Task: estimate the PBEsol result for the [001] step on the (110) surface of cubic tantalum metal (space group #229) (no reconstruction, monolayer-high, from the (320) vicinal surface with 11.6 Å wide terraces) (remark: such dipoles came out smaller than the few measured ones).
Answer: electric dipole moment of one repeat length of step (positive for work function change ΔΦ < 0) 0.450 D